DFT results

When an In_Cd center (site 7 of 7) in Cd7Se5Te2 in R3m (1 in every 21 substituted) is calculated with DFT-HSE06 (remark: doubtful: it includes the strain energy of another functional's geometry), the substitutional energy is 0.98 eV. We ran r2SCAN+rVV10 on Bi substituting for Pb in α-PbO2 in Pbcn (1 in 8) and found that its substitutional energy is -0.54 eV.